DFT results

rearranged form of fluorinated α-Al2O3(1-102), with terminal F and bridging F, after replacing 2.5 O per nm² by 2 F each, periodic surface cell, 1.22 nm² in area | r²SCAN+rVV10 (remark: a rebuilt layer, which a real surface needn't reach) | shift of the vacuum level from the unmodified surface (against the potential deep in the slab): 0.86 eV
Cl adsorbed on clean Ge(100)-p(2×2) with tilted dimers, 7.8 atoms/nm², periodic surface cell, 1.28 nm² in area | HSE06//r²SCAN+rVV10 (remark: a rebuilt layer, which a real surface needn't reach; r2SCAN+rVV10 missed its lab check on level shifts) | shift of the vacuum level from the unmodified surface (against the potential deep in the slab): 1.49 eV
initially bare anatase TiO2(001), after adsorbing 0.8 HCl per nm², 1.28 nm² cell | HSE06//r²SCAN+rVV10 (remark: a rebuilt layer, which a real surface needn't reach; the starting surface has a lower form) | shift of the vacuum level from the unmodified surface (against the potential deep in the slab): 0.57 eV
GaAs(110) slab, initially bare, with F surface coverage of 8.9 atoms per square nanometre, periodic surface cell, 1.35 nm² in area | HSE06//r²SCAN+rVV10 (remark: a rebuilt layer, which a real surface needn't reach; r2SCAN+rVV10 missed its lab check on level shifts) | shift of the vacuum level from the unmodified surface (against the potential deep in the slab): 1.37 eV
pristine monoclinic WO3(001) slab after swapping 0.9 O atoms per nm² for 2 Br atoms each, periodic surface cell, 1.08 nm² in area | rev-vdW-DF2//r²SCAN+rVV10 | shift of the vacuum level from the unmodified surface (against the potential deep in the slab): 0.10 eV
a rearranged form of bare monoclinic ZrO2(001), after replacing 8.4 O per nm² by S, 1.07 nm² cell | RPBE//r²SCAN+rVV10 (remark: a rebuilt layer, which a real surface needn't reach) | shift of the vacuum level from the unmodified surface (against the potential deep in the slab): 0.95 eV
β-Si3N4(0001) terminated by 6.0 OH and 6.0 NH per nm², after substitution of 2.0 OH per nm² by Br, periodic surface cell, 1.50 nm² in area | RPBE//r²SCAN+rVV10 (remark: the starting surface has a lower form) | shift of the vacuum level from the unmodified surface (against the potential deep in the slab): -0.10 eV
GaN(0001) after 7.6 HF per nm² adsorb on a surface having three Ga–NH2 and one Ga–NH3 per four top-layer Ga atoms, periodic surface cell, 1.05 nm² in area | HSE06//r²SCAN+rVV10 (remark: the polar slab has an unscreened field) | shift of the vacuum level from the unmodified surface (against the potential deep in the slab): 0.67 eV
Cl adsorbed on clean Si(111)-2×2 (adatom and rest-atom structure), 11.7 atoms/nm², periodic surface cell, 1.53 nm² in area | HSE06//r²SCAN+rVV10 (remark: a rebuilt layer, which a real surface needn't reach; r2SCAN+rVV10 missed its lab check on level shifts) | shift of the vacuum level from the unmodified surface (against the potential deep in the slab): 1.23 eV
surface formed by adsorbing HCl on bare Cu2O(111) at an areal density of 4.8 nm⁻², periodic surface cell, 1.24 nm² in area | HSE06//r²SCAN+rVV10 (remark: a rebuilt layer, which a real surface needn't reach) | shift of the vacuum level from the unmodified surface (against the potential deep in the slab): 1.10 eV
surface obtained by adsorbing 6.2 HBr per nm² on the bare (111) face of bixbyite-structured Y2O3, periodic surface cell, 1.94 nm² in area | r²SCAN+rVV10 (remark: a rebuilt layer, which a real surface needn't reach) | shift of the vacuum level from the unmodified surface (against the potential deep in the slab): 1.18 eV
initially bare α-quartz SiO2(0001), closed by siloxane bridges, after adsorbing 7.0 HBr per nm², 1.44 nm² cell | RPBE//r²SCAN+rVV10 (remark: a rebuilt layer, which a real surface needn't reach) | shift of the vacuum level from the unmodified surface (against the potential deep in the slab): -0.49 eV
SnO2(110) (rutile), originally bare, carrying 14.0 adsorbed H per nm², periodic surface cell, 1.29 nm² in area | rev-vdW-DF2//r²SCAN+rVV10 (remark: a rebuilt layer, which a real surface needn't reach; electrons probably enter the slab's conduction band, so it's sensitive to the cell and method; sensitive to the slab's thickness) | shift of the vacuum level from the unmodified surface (against the potential deep in the slab): -2.08 eV
(11-20) face of 4H-SiC, initially bare, after uptake of 3.7 Br per square nanometre, periodic surface cell, 1.07 nm² in area | rev-vdW-DF2//r²SCAN+rVV10 (remark: r2SCAN+rVV10 missed its lab check on level shifts) | shift of the vacuum level from the unmodified surface (against the potential deep in the slab): 0.40 eV
rearranged, fluorinated (10-10) surface of wurtzite ZnO with fluorine on it, after adsorbing 1.5 molecules of HF per square nanometer, periodic surface cell, 1.34 nm² in area | r²SCAN+rVV10 (remark: a rebuilt layer, which a real surface needn't reach) | shift of the vacuum level from the unmodified surface (against the potential deep in the slab): -0.25 eV
initially bare SrO-terminated tetragonal SrTiO3(001) surface with 2 Cl in place of each of 7.4 O per nm², periodic surface cell, 1.21 nm² in area | RPBE//r²SCAN+rVV10 (remark: a rebuilt layer, which a real surface needn't reach) | shift of the vacuum level from the unmodified surface (against the potential deep in the slab): 4.18 eV